Calculated properties

ordered Hf0.5Ti0.5B2 [Immm] by MACE-MPA-0 (machine-learned potential) → average volume per atom 9 Å³/atom
ordered CaS0.5Se0.5 [R-3m], under biaxial strain of +0.75% in the (0001) plane by PET-OMAD-S (machine-learned potential) → average volume per atom 24 Å³/atom